According to r²SCAN+rVV10 with HSE06 band edges, Re (0001)/ML WSe$_2$ (remark: this method failed a lab check: a barrier's change between two contacts, against spectra) has an n-type Schottky barrier height of 0.689 eV and a p-type Schottky barrier height of 1.06 eV.
At the r²SCAN+rVV10 with HSE06 band edges level, Fm-3m PtIn2(111) on P-3m1 CaI2(0001) (remark: this method failed a lab check: a barrier's change between two metals on one substrate) shows an n-type Schottky barrier height of 1.13 eV and a p-type Schottky barrier height of 3.15 eV.
According to r²SCAN with HSE06 band edges, the interface between PdCoO$_2$ and In$_2$AsP (001) (remark: this method failed a lab check: a barrier's change between two contacts on one III–V crystal; this method failed a lab check: a barrier's change between two nitrides or other such compounds on Si or Ge) has an n-type Schottky barrier height of -0.0547 eV and a p-type Schottky barrier height of 0.805 eV.
At the r²SCAN+rVV10 with HSE06 band edges level, the Ni (100)/MoO$_3$ (100) contact (remark: this method failed a lab check: a barrier's change between two metals on one substrate) shows an n-type Schottky barrier height of 0.233 eV and a p-type Schottky barrier height of 2.97 eV.
At the r²SCAN+rVV10 with HSE06 band edges level, the Mo$_2$B (101)/cubic ZnS (110) contact (remark: this method failed a lab check: a barrier's change between two metals on one substrate) shows an n-type Schottky barrier height of 1.34 eV and a p-type Schottky barrier height of 2.06 eV.
According to r²SCAN+rVV10 with HSE06 band edges, the Ni$_3$C (01$\bar{1}$2)/InF$_3$ (0001) contact (remark: this method failed a lab check: a barrier's change between two metals on one substrate) has an n-type Schottky barrier height of 1.17 eV and a p-type Schottky barrier height of 5.27 eV.
According to r²SCAN+rVV10 with HSE06 band edges, the TiAlN$_2$ (001) [rock salt (100)]/KMgF$_3$ (100) contact (remark: this method failed a lab check: a barrier's change between two metals on one substrate) has an n-type Schottky barrier height of 1.57 eV and a p-type Schottky barrier height of 8.23 eV.
According to r²SCAN+rVV10 with HSE06 band edges, monolayer GaS on Nb2CS2 (remark: this method failed a lab check: a barrier's change between two contacts, against spectra) has an n-type Schottky barrier height of 1.97 eV and a p-type Schottky barrier height of 1.31 eV.
At the r²SCAN+rVV10 with HSE06 band edges level, the β-W (111)/YVO$_4$ (100) contact (remark: this method failed a lab check: a barrier's change between two metals on one substrate) shows an n-type Schottky barrier height of 0.409 eV and a p-type Schottky barrier height of 4.04 eV.
At the r²SCAN+rVV10 with HSE06 band edges level, Fe(110) on Y2SiO5(−111) (X2 oxyorthosilicate structure) shows an n-type Schottky barrier height of 2.72 eV.
At the r²SCAN+rVV10 with HSE06 band edges level, the LaRu$_2$ (100)/SrO (100) contact (remark: this method failed a lab check: a barrier's change between two metals on one substrate) shows an n-type Schottky barrier height of 0.833 eV and a p-type Schottky barrier height of 3.94 eV.
According to r²SCAN+rVV10 with HSE06 band edges, the TiSe$_2$ (0001)/SrTe (100) contact (remark: this method failed a lab check: a barrier's change between two metals on one substrate) has an n-type Schottky barrier height of 2.16 eV and a p-type Schottky barrier height of 0.0332 eV.
According to r²SCAN+rVV10 with HSE06 band edges, NbS$_2$/ML WS$_2$ (remark: this method failed a lab check: a barrier's change between two contacts, against spectra) has an n-type Schottky barrier height of 1.97 eV and a p-type Schottky barrier height of 0.0948 eV.
According to r²SCAN+rVV10 with HSE06 band edges, the Pt (111)/Si (111) contact (remark: this method failed a lab check: a barrier's change between two metals on one substrate) has an n-type Schottky barrier height of 0.742 eV and a p-type Schottky barrier height of 0.374 eV. As measured, Pt on Si has a Schottky barrier for electrons of 0.9 eV (300 K) and a Schottky barrier for holes of 0.25 eV (p-type; thin platinum silicide layer forms at interface).
According to r²SCAN+rVV10 with HSE06 band edges, the B-type pentoxide-structured Nb$_2$O$_5$ (100)/Mo (110) interface has an n-type Schottky barrier height of 0.463 eV.
According to r²SCAN with hybrid band edges, the amorphous SiTiO$_4$–GaN interface (remark: a learned potential made the glass; this method failed a lab check: barrier for electrons) has an electron injection barrier of 1.58 eV.